First-principles data

According to LAK on r²SCAN geometries, an O atom (bonded to 2 In and 1 Ga; 3.77 Å from the defect) at an O vacancy (charge +2; the missing O was bonded to 2 In, 1 Ga and 1 Zn; nearest metals Ga at 1.7 Å, Zn at 2.1 Å, In at 2.4 Å, In at 2.5 Å and In at 3.5 Å) in amorphous mixed oxide of indium, gallium and zinc in the atomic proportions 2:3:1 (remark: such values missed their lab check; a learned potential made the glass; includes a lasting rearrangement of the glass) has a ¹⁷O quadrupolar coupling constant C_Q of 4.86 MHz.

According to HSE06 on r²SCAN geometries, an O atom (bonded to 2 In and 1 Ga; 3.10 Å from the defect) at an O vacancy holding one H (charge +1; as H on metal; the missing O was bonded to 3 In; nearest metals In at 1.8 Å, In at 2.2 Å, In at 2.3 Å, In at 3.2 Å and In at 3.6 Å) in amorphous mixed oxide of indium, gallium and zinc in the atomic proportions 10:1:1 (remark: such values missed their lab check; a learned potential made the glass) has a ¹⁷O quadrupolar coupling constant C_Q of 4.91 MHz.

According to HSE06 on r²SCAN geometries, an O atom (of a hydroxyl; neighbours Ga at 1.90 Å (which has 4 O), In at 2.17 Å (5 O); H at 0.981 Å; 0.98 Å from the defect) at interstitial H (charge +1; as a hydroxyl; nearest metals Ga at 2.5 Å, Ga at 2.6 Å, In at 2.6 Å, Ga at 2.9 Å and Zn at 3.1 Å) in amorphous InGaZnO4 (remark: such values missed their lab check; a learned potential made the glass) has a ¹⁷O quadrupolar coupling constant C_Q of 8.00 MHz and an asymmetry parameter of the nuclear quadrupole interaction of 0.50.

At the r2SCAN level, an O atom (bonded to 2 In and 2 Zn; 3.01 Å from the defect) at interstitial H (charge -1; as H on metal; nearest metals Zn at 1.7 Å, In at 2.0 Å, Zn at 2.4 Å, Ga at 3.2 Å and In at 3.2 Å) in amorphous mixed oxide of indium, gallium and zinc in the atomic proportions 4:2:3 (remark: such values missed their lab check; a learned potential made the glass; usually not the lowest form at this charge) shows a ¹⁷O quadrupolar coupling constant C_Q of -0.63 MHz and an asymmetry parameter of the nuclear quadrupole interaction of 0.52.

At the r2SCAN level, an O atom (bonded to 3 In and 1 Ga; 3.04 Å from the defect) at an O vacancy holding one H (charge +1; as H on metal; the missing O was bonded to 1 In, 1 Ga and 2 Zn; nearest metals In at 1.9 Å, Zn at 2.0 Å, Zn at 2.1 Å, Ga at 2.2 Å and Ga at 3.6 Å) in amorphous mixed oxide of indium, gallium and zinc in the atomic proportions 2:1:1 (remark: such values missed their lab check; a learned potential made the glass) shows a ¹⁷O quadrupolar coupling constant C_Q of -2.86 MHz and an asymmetry parameter of the nuclear quadrupole interaction of 0.45.

According to r2SCAN, an O atom (bonded to 3 In and 1 Zn; 3.53 Å from the defect) at an O vacancy holding two H (charge 0; as two H on metals; the missing O was bonded to 4 In and 1 Zn; nearest metals Zn at 1.7 Å, In at 2.4 Å, In at 2.6 Å, In at 2.7 Å and In at 2.7 Å) in amorphous In-Zn oxide (In:Zn = 5:1) (remark: such values missed their lab check; a learned potential made the glass) has a ¹⁷O quadrupolar coupling constant C_Q of -1.58 MHz and an asymmetry parameter of the nuclear quadrupole interaction of 0.76.

According to LAK on r²SCAN geometries, an O atom (bonded to 2 In and 1 Ga; to 3 In and 1 Ga without the defect; 3.45 Å from the defect) at an O vacancy (charge 0; the missing O was bonded to 3 In and 1 Ga; nearest metals In at 1.9 Å, In at 2.2 Å, In at 2.5 Å, Ga at 3.1 Å and Ga at 3.5 Å) in amorphous In-Ga oxide (In:Ga = 3:1) (remark: such values missed their lab check; a learned potential made the glass; it may ionize in a larger cell; includes a lasting rearrangement of the glass) has a ¹⁷O quadrupolar coupling constant C_Q of 4.12 MHz.

According to r²SCAN with semicore states, an O atom (bonded to 2 In and 1 Ga at 1.82 to 2.23 Å) in amorphous In-Ga-Zn oxide (In:Ga:Zn = 2:2:1) (defect-free, quenched sample 2) (remark: such values missed their lab check; a learned potential made the glass) has a ¹⁷O quadrupolar coupling constant C_Q of 4.87 MHz.

According to r2SCAN, an O atom (bonded to 3 Ga; 2.56 Å from the defect) at an O vacancy holding two H (charge +2; as one H on metal and a hydroxyl; the missing O was bonded to 3 Ga; nearest metals Ga at 1.8 Å, Ga at 1.9 Å, Ga at 2.2 Å, Ga at 2.8 Å and Ga at 2.9 Å) in a-Ga2O3 (remark: such values missed their lab check; a learned potential made the glass) has a ¹⁷O quadrupolar coupling constant C_Q of 4.64 MHz and an asymmetry parameter of the nuclear quadrupole interaction of 0.39.

At the r2SCAN level, an O atom (bonded to 3 In and 1 Zn at 2.09 to 2.18 Å) in amorphous mixed oxide of indium, gallium and zinc in the atomic proportions 3:1:2 (quenched sample no. 7, free of defects) (remark: such values missed their lab check; a learned potential made the glass; the sign means little, as η is near 1) shows a ¹⁷O quadrupolar coupling constant C_Q of -1.62 MHz and an asymmetry parameter of the nuclear quadrupole interaction of 0.95.

According to LAK on r²SCAN geometries, an O atom (bonded to 1 In and 3 Ga; 3.07 Å from the defect) at an O vacancy holding one H (charge +1; as H on metal; the missing O was bonded to 3 In and 1 Ga; nearest metals Ga at 1.8 Å, In at 2.3 Å, In at 2.4 Å, Ga at 3.2 Å and In at 3.3 Å) in amorphous In-Ga oxide (In:Ga = 1:1) (remark: such values missed their lab check; a learned potential made the glass; the sign means little, as η is near 1) has a ¹⁷O quadrupolar coupling constant C_Q of -2.89 MHz.

At the LAK on r²SCAN geometries level, an O atom (bonded to 3 In and 1 Ga; 3.62 Å from the defect) at interstitial H (charge +1; as a hydroxyl; nearest metals In at 2.5 Å, In at 2.6 Å, In at 2.8 Å, Ga at 3.1 Å and In at 3.1 Å) in amorphous mixed oxide of indium, gallium and zinc in the atomic proportions 4:1:1 (remark: such values missed their lab check; a learned potential made the glass) shows a ¹⁷O quadrupolar coupling constant C_Q of 2.44 MHz.

According to HSE06 on r²SCAN geometries, an O atom (bonded to 1 In, 1 Ga and 2 Zn; 3.74 Å from the defect) at interstitial H (charge -1; as a hydroxyl; nearest metals Zn at 2.4 Å, Zn at 2.5 Å, Ga at 2.5 Å, Ga at 2.8 Å and In at 3.2 Å) in amorphous mixed oxide of indium, gallium and zinc in the atomic proportions 1:1:4 (remark: such values missed their lab check; a learned potential made the glass; it may ionize in a larger cell; metals trap two of the electrons, and in HSE06 such forms are almost never as stable as charge +1; includes a lasting rearrangement of the glass) has a ¹⁷O quadrupolar coupling constant C_Q of 2.08 MHz.

According to r2SCAN, an O atom (bonded to 1 In, 1 Ga and 1 Zn; 3.58 Å from the defect) at an O vacancy holding two H (charge +2; as one H on metal and a hydroxyl; the missing O was bonded to 2 In and 1 Ga; nearest metals Ga at 1.9 Å, In at 2.1 Å, In at 2.2 Å, Ga at 3.2 Å and Ga at 3.2 Å) in amorphous mixed oxide of indium, gallium and zinc in the atomic proportions 1:3:2 (remark: such values missed their lab check; a learned potential made the glass) has a ¹⁷O quadrupolar coupling constant C_Q of -5.43 MHz and an asymmetry parameter of the nuclear quadrupole interaction of 0.77.

At the HSE06 on r²SCAN geometries level, an O atom (bonded to 2 In and 2 Ga; 2.73 Å from the defect) at an O vacancy holding two H (charge +2; as one H on metal and a hydroxyl; the missing O was bonded to 2 In, 1 Ga and 1 Zn; nearest metals Zn at 2.0 Å, Ga at 2.1 Å, In at 2.5 Å, In at 2.9 Å and Ga at 3.2 Å) in amorphous mixed oxide of indium, gallium and zinc in the atomic proportions 1:2:1 (remark: such values missed their lab check; a learned potential made the glass) shows a ¹⁷O quadrupolar coupling constant C_Q of -2.63 MHz.